First-principles data

formula & system & theory & remark & result \\
\hline
α-cristobalite SiO2(101) with 4.9 single silanols per nm² & band of the O-H stretch of weakly hydrogen-bonded OH bonded to Si (the lower in wavenumber of 2 such; one mode per cell) at the reacting site after the step Hf-O-H* + HfCl4 → Hf-O-HfCl3* + HCl (earlier: HfCl4 binds at O-H and loses Cl as HCl, then H2O replaces the grafted group's Cl with OH, releasing HCl (three times)), 1.6 nm² cell & r2SCAN+rVV10 & the product may have lower forms & mean length of the stretching bonds 0.970 Å; Cartesian force constant between the bond's two atoms (along the bond) 45.3 eV/Å²; hydrogen-bond length from H to Cl 2.39 Å \\
AlN(10-10), with one F on each top Al and one H on each top N & band of the antisymmetric Al-N stretch of NH bonded to three Al (mixed with the skeletal bend at NH bonded to three Al; skeletal bend at Al bonded to F and three N; 7 modes per cell), lateral cell size 0.9 nm² & r2SCAN+rVV10 & - & mean length of the stretching bonds 1.887 Å; Cartesian force constant between the bond's two atoms (along the bond) 9.6 eV/Å²; share of the named motion in the band 57 % \\
(2×1)-reconstructed Si(100) surface with each dimer capped by one NH₂ and one H and all NH₂ on the same side of the row & band of the antisymmetric N-H stretch of NH2 bonded to Hf and Si (one mode per cell) at the reacting site after the step N-H* + HfCl4 → N-HfCl3* + HCl, lateral cell size 1.2 nm² & rev-vdW-DF2 & the product may have lower forms & mean length of the stretching bonds 1.030 Å \\
β-Si₃N₄(0001) surface terminated with 6.0 NH₂ and 6.0 NH per nm² & band of the antisymmetric Si-N stretch of N bonded to Hf and two Si (one mode per cell) at the reacting site after the step N-H* + Hf(OMe)4 → N-Hf(OMe)3* + MeOH, lateral cell size 1.5 nm² & rev-vdW-DF2 & the product may have lower forms & mean length of the stretching bonds 1.695 Å \\
hydroxylated α-Al₂O₃(0001) surface with 15.3 bridging OH groups per nm² & band of the O-H stretch of OH bonded to two Al (5 modes per cell) at the reacting site after the step O-H* + HfI4 → O-HfI3* + HI, lateral cell size 1.4 nm² & r2SCAN+rVV10 & the product may have lower forms & mean length of the stretching bonds 0.962 Å; Cartesian force constant between the bond's two atoms (along the bond) 48.8 eV/Å² \\
H-passivated Ge(100)-2×1 surface made up of H–Ge–Ge–H dimers & band of the Ge-H stretch of GeH bonded to three Ge (5 modes per cell) at the reacting site before the step Ge-H* + Hf(NEtMe)4 → Ge-Hf(NEtMe)3* + HNEtMe, lateral cell size 1.3 nm² & rev-vdW-DF2 & - & mean length of the stretching bonds 1.557 Å \\
hydroxylated m-HfO₂(1̄11) with 2.3 terminal and 2.3 bridging OH groups per nm² & band of the antisymmetric C-H stretch of CH3 bonded to C (2 modes per cell) at the reacting site after the step O-H* + ZnEt2 → O-ZnEt* + C2H6, lateral cell size 1.3 nm² & DFT (PBEsol) & the product may have lower forms & mean length of the stretching bonds 1.107 Å \\
pristine Ru(0001) slab & band of the symmetric N-H stretch of NH2 bonded to N and Ru (one mode per cell) at the reacting site after the step N2H4 → NHNH2* + H* (N2H4 dissociates at a bond to H), lateral cell size 1.0 nm² & DFT (PBEsol) & the product may have lower forms & mean length of the stretching bonds 1.031 Å \\